Hf0.5Zr0.5O2:Ti (Pca2₁, Ti on 6.25% of cation sites), (001) film, -1% biaxial strain, Hf15Zr15Ti2O64 SQS cell, homogeneous polarization switching with polar and spacer layers interchanged; r2SCAN+rVV10; volume per cation site (TS): 32.80 Å3; computed energy band gap (at the transition state): 3.54 eV
CdSnO3 ilmenite, relaxed to zero stress, R-3 symmetry; r2SCAN+rVV10 (remark: not checked against measurements; the ilmenite-type cell's phonons weren't tested); shortest lattice parameter: 5.469 Å; second-longest unit-cell edge: 5.469 Å; maximum cell edge length, max(a, b, c): 14.920 Å; volume per f.u.: 64.42 Å3; maximum ionic displacement relative to the ideal sites: 0.07 Å
Cu (copper) in Fm-3m, random substitution of copper by silicon, defect-to-lattice-site ratio 12.0:100; LDA on PBEsol geometries; g(EF), electronic density of states per atom at the Fermi level: 0.30 states/(eV atom)
H atom transfer from adsorbed AlH2F to the Al-terminated Al3Ta(110) surface, leaving AlHF*; optB88-vdW//rev-vdW-DF2 (remark: this method puts whole depositions too far uphill); ΔrE for separately adsorbed species: 0.68 eV
[AuCl2]- in aqueous media, singlet state, linear geometry; B3LYP-D4/C-PCM with 12 explicit outer waters; ⟨d(Au–Cl)⟩: 2.325 Å; number of H-bonds donated to outer-shell waters: 0.00; number of H-bonds accepted from outer-shell waters: 5
Te-doped orthorhombic Pbcn HfO2 with 6.25% of cation sites doped, unstressed, disorder represented by a single Hf30Te2O64 quasirandom cell; DFT (LDA) (remark: not checked against measurements); relative energy with respect to the ferroelectric Pca2_1 phase: 124.5 meV per formula unit
bare Ru(0001) slab, MoCl5 adsorbed on a full inhibitor layer of acetylacetone (enol) (bound by Hacac → C5H7O2* + ½ H2; 2.5 per nm²), less one molecule per cell,, 1.57 nm² supercell, gas pressure 10 Pa; transition-state theory on r2SCAN+rVV10 (remark: not checked against measurements; with estimated vibrations); log10 of the equilibrium fractional coverage by the intact molecule at 400 °C, ignoring reactions: 0.0
EtOH adsorbed on bare monoclinic HfO2(001), adsorbed without dissociation, 0.95/nm²; RPBE-D3//r2SCAN+rVV10 (remark: the surface is metastable, as it has a lower form; at best metastable, as a reacted form is lower in r2SCAN+rVV10); adsorbate binding energy Eb (more negative = stronger binding): -1.35 eV
amorphous indium gallium zinc oxide with an atomic ratio of In:Ga:Zn = 1:2:1, O atom (bonded to 3 Ga; 3.96 Å from the defect) at interstitial H (charge +1; as a hydroxyl; nearest metals In at 2.7 Å, Ga at 2.9 Å, In at 2.9 Å, Ga at 3.2 Å and Ga at 3.3 Å); DFT (r2SCAN) (remark: not checked against measurements; a learned potential made the glass; includes a lasting rearrangement of the glass; without the cell's charged background, about 0.2 eV higher per unit of positive charge; with the core hole its sign may differ); initial-state oxygen 1s core-electron binding energy minus its mean value in the film without defects: 0.40 eV; initial-state O 1s core-level shift (CLS) from the same atom's binding energy in the pristine structure: 0.04 eV
Si(100)-(2×1):H with one H per dimer atom, reaction MoOF4 → MoOF3* + F* (opening one of the surface's Si-Si bonds), slab cell with a surface area of 1.18 nm²; r2SCAN+rVV10 (remark: not checked against measurements); energy change of reaction from isolated reactants to adsorbed products: -0.41 eV
InGaZnO4 (indium gallium zinc oxide) in P2/m, vacancy–Al complex (V_O–Al_Ga), Ga and Zn ordered in rows, charge +2, on the O site with 1 Ga at 1.94 Å and 3 In at 2.21 to 2.23 Å, atom: In with 5 O at 2.10 to 2.20 Å, 2.4 Å from the defect; r2SCAN ΔSCF (remark: such values missed their lab check, which had only other elements); In 3d BE shift referenced to the same crystallographic site in the pristine host: 0.93 eV; In 3d core-level shift with respect to the site-averaged pristine bulk value: 0.95 eV; initial-state component of the indium 3d XPS chemical shift, referenced to the same crystallographic site in the defect-free host: 0.99 eV; final-state relaxation contribution to the In 3d BE shift from the perfect-lattice value at the same site: -0.06 eV
amorphous indium gallium zinc oxide with an atomic ratio of In:Ga:Zn = 2:1:1, In atom (with a share of the trapped electrons; neighbours O at 2.18, 2.20, 2.22 and 2.23 Å; nearest metal In at 3.09 Å; 2.04 Å from the defect) at an O vacancy (charge 0; the missing O was bonded to 3 In and 1 Zn; nearest metals In at 1.8 Å, In at 2.0 Å, Zn at 2.1 Å, In at 2.6 Å and Ga at 3.3 Å); HSE06 ΔSCF on r2SCAN geometries (remark: not checked against measurements; a learned potential made the glass); In 3d core-level binding energy shift relative to the In average in the defect-free film: -0.28 eV
amorphous In-Ga-Zn oxide (In:Ga:Zn = 4:2:3), In atom (bonded to 5 O; 3.93 Å from the defect) at an O vacancy holding one H (charge +1; as H on metal; the missing O was bonded to 1 In, 1 Ga and 2 Zn; nearest metals Ga at 1.7 Å, Zn at 2.1 Å, In at 2.5 Å, Zn at 2.8 Å and Zn at 3.5 Å); DFT (r2SCAN) (remark: such values missed their lab check, which had only other elements; a learned potential made the glass); indium-115 quadrupolar coupling C_Q: -223 MHz; asymmetry ηQ of the quadrupole coupling tensor: 0.75
Al(Me-amd)(C2H5)* → Al(Me-amd)* + C2H5* on the Al/Co-terminated CoAl(110) surface, Me-amd: N,N'-dimethylacetamidinate; optB88-vdW//rev-vdW-DF2 (remark: this method puts whole depositions too far uphill); ΔrE for separately adsorbed species: -0.04 eV
N at an interstitial site in the Σ3(111)[1-10] symmetric tilt grain boundary of bcc Mo, coverage of 1 N per 0.17 nm² of grain boundary, strained in tension perpendicular to the boundary at 0 K without Poisson contraction, 30-site bicrystal supercell with a smallest lateral dimension of 4.5 Å and boundaries separated by 14 Å; DFT (r2SCAN) (remark: a rearranged structure's, as it gave way in part first, so it may depend much on the loading steps); mean lateral stress (at the highest normal stress, tension positive): 20.1 GPa; shear stress on the boundary plane (at the highest normal stress): 0.0 GPa
reaction W((CH3)3CN)2(CH3NCH2)(N(CH3)2)* → W((CH3)3CN)2(N(CH3)2)* + CH3NCH2* on W(110); harmonic transition-state theory on optB88-vdW//rev-vdW-DF2 (remark: the same calculation in rev-vdW-DF2 missed its lab check on barriers; the barrier may be too low, as DFT didn't follow the whole path; an earlier saddle may be higher); log₁₀ of the forward rate constant kf (s⁻¹) at 200 °C: 9.9; log₁₀ of the forward rate constant kf (s⁻¹) at 300 °C: 10.5; log₁₀ of the forward rate constant kf (s⁻¹) at 400 °C: 11.0; log10 of the site-normalized backward rate constant in s⁻¹ at unit coverages, 300 °C: 3.3
H interstitial in amorphous In-Ga-O (In:Ga = 1:5), mean of O bonded to 2 In and 1 Ga; DFT (r2SCAN) (remark: a learned potential made the glass; not checked against measurements); ΔE_site relative to the average oxygen site (charge +1): -0.14 eV
bare RuAl(110), surface Ru atom (bonded to H, 6 Al and 4 Ru, and to Si of the adsorbate; 0.1 Å above the adsorbate-free surface's top heavy atom; one of 2 alike) beside reacted SiH2(NMe2)2 (split into C4H12N2Si (on Al and Ru) and 2 × H (on Ru)), coverage 1.00 per nm²; PBEsol ΔSCF on r2SCAN+rVV10 geometries (remark: its lab check passed, but had no case like this; other products may be lower); ruthenium 3d5/2 core-electron binding energy shift (ΔCEBE) from the same level in the substrate: 0.20 eV
an isolated pair of neutral F and W atoms, lowest electronic state found, head-on collision, by centre-of-mass energy; scalar-relativistic PBE0 (remark: not checked against measurements; lacks spin-orbit coupling, which matters here); distance of closest approach at 1 eV: 1.422 Å; distance of closest approach at 3 eV: 1.375 Å; distance of closest approach at 10 eV: 1.264 Å; distance of closest approach at 30 eV: 1.106 Å; distance of closest approach at 100 eV: 0.891 Å
β-Si3N4(0001) with 6.0 OH and 6.0 NH per nm², ordered monolayer of the silanetriol C8H20O3Si (O-H* + R-Si(OH)3 → O-Si(OH)2R* + H2O, R = octyl), 4 molecules per nm², 2 per cell; optB88-vdW on rev-vdW-DF2 geometries (remark: this kind of calculation missed its lab check; such changes were mostly too negative; the silanes aren't cross-linked); vacuum level shift ΔE_vac on coating, excluding band bending: -1.54 eV
clean α-Al2O3(0001) slab, surface Al atom (bonded to 3 O, and to C of the adsorbate; 0.4 Å above the adsorbate-free surface's top heavy atom; one of 2 alike) beside intact adsorbed AlMe2Cl, adsorbed at an areal density of 0.73/nm²; r2SCAN ΔSCF on r2SCAN+rVV10 geometries (remark: its lab check passed, but had no case like this; its calibration, in a metal, may not carry over); Al 2p3/2 binding energy (referenced to the vacuum level of the adsorbate-free surface, calibrated to one measured line): 78.94 eV
silyl-transfer reaction GeCl4 + SiH2Cl2 → GeCl3SiHCl2 + HCl in the gas phase; ωB97X-D3(BJ); entropy of reaction at 298 K and 1 bar: 0.3 J/(mol K); ZPE correction to ΔH_rxn: -5.6 kJ mol⁻¹
the gas-phase reaction SnMe3(dmae) → SnMe3 + dmae, dmae: 2-dimethylaminoethoxo; a collision-limit estimate on PBE0-D3(BJ) (remark: not checked against measurements); log10(k∞,max/s⁻¹) at 200 °C: -15.5; log10(k∞,max/s⁻¹) at 300 °C: -9.3; log10(k∞,max/s⁻¹) at 400 °C: -4.9
isolated neutral Ti–Cr atom pair, lowest state identified, atoms colliding head-on, vs. initial relative kinetic energy; scalar-relativistic CCSD(T) (remark: not checked against measurements); distance of closest approach at 10 eV: 1.276 Å; distance of closest approach at 30 eV: 1.104 Å; distance of closest approach at 100 eV: 0.883 Å; distance of closest approach at 300 eV: 0.690 Å; distance of closest approach at 1000 eV: 0.500 Å; distance of closest approach at 3000 eV: 0.3345 Å
gas-phase DEA pathway of InF(NH2)2 with InF(NH2)⁻ as the ionic fragment and NH2 as the neutral fragment; PBE0-D3(BJ)//ωB97X-D3(BJ) (remark: not checked against measurements); thermodynamic threshold energy at 0 K: 0.55 eV
Si(001)–Si3N4 interface, Si atom (bonded to 4 Si at 2.34 to 2.36 Å; 2.6 Å from the defect's centre; 7.8 Å into the Si from the interface) at interstitial H (charge -1; 8.1 Å into the Si from the interface) in a stack; r2SCAN ΔSCF on HSE06 geometries (remark: atoms' shifts narrowly missed their lab check; one small model of the interface; the frozen core made Si's shifts 12% too large in test molecules); Si 2p core-level shift (CLS) referenced to the same atom in the defect-free cell: -0.55 eV
O2_i molecule in a-In-Ga-Zn-O at an In:Ga:Zn atomic ratio of 1:3:6, next to a void, where at charge 0 it settles as molecular O2 in the triplet state, both O atoms lacking bonds to metal cations; HSE06 (relaxed in HSE06) (remark: a learned potential made the glass; not checked against measurements, and a related check on crystals missed; one site in one model); (2−/0) level's depth below the conduction band minimum: 0.54 eV; (−/0) level's depth below the conduction band minimum: 0.34 eV; (2−/−) level's depth below the conduction band minimum: 0.73 eV
Hf(NH2)Cl2* → Hf(NH2)Cl* + Cl* on Hf/N-terminated HfN(100); harmonic transition-state theory on r2SCAN+rVV10//rev-vdW-DF2 (remark: the same calculation in rev-vdW-DF2 missed its lab check on barriers; the program warned about an electronic state); log10 of the site-normalized backward rate constant in s⁻¹ at unit coverages, 300 °C: 8.4
hydroxylated m-ZrO2(-111) surface with terminal OH, bridging OH and H2O coverages of 2.3, 2.3 and 2.3 nm⁻²; HSE06 ΔSCF on r2SCAN+rVV10 geometries (remark: its lab check passed, but had no case like this; its calibration, in a metal, may not carry over); bulk-like Zr 3d5/2 binding energy at about 5 Å depth (vacuum-level reference, calibrated using one measured line): 186.24 eV
quartz (silicon(IV) oxide) in P3221, O–Ge complex (O_i–Ge_Si), charge +1, spin 1/2, about C1 symmetry, nucleus: O with 1 O at 1.31 Å and 1 Si at 1.76 Å, part of the defect, 1.31 Å from the atom with the most spin; PBEsol on HSE06 geometries; a_iso(¹⁷O): -21.2 MHz; b(¹⁷O) in A∥ = a + 2b: -73.7 MHz; eQV_zz/h at the ¹⁷O nucleus: -13.0 MHz; Voronoi atomic spin population ρ: 0.419 electrons
near-interfacial V_O in an amorphous Al2O3/In3GaZn2O8 bilayer, both layers amorphous, 4.2 Å deep in amorphous In3GaZn2O8 measured from interface 2, site bonded to 3 In atoms, Fermi level at its own VBM, O2 molecules as reservoir; HISS (remark: one site in one model; not checked against measurements); formation energy of the +1 charge state: 1.41 eV; formation energy of the 0 charge state: 3.90 eV
one Au atom on free-standing monolayer 1H-WSe2 with one Se vacancy in the upper face; r2SCAN+rVV10 (remark: this method missed its lab check); depth of the deepest binding site below the free-atom energy (positive if bound): 3.20 eV; transition-state energy relative to the isolated atom, for passage through the sheet: 2.47 eV; energy relative to bulk Au at its deepest site: 0.62 eV; formation energy of the pass-through transition state, referenced to bulk Au: 6.28 eV; energy at the most stable site relative to an adatom on the pristine sheet: -2.25 eV; ΔETS for passing through the sheet (ref. adatom on pristine sheet): 3.42 eV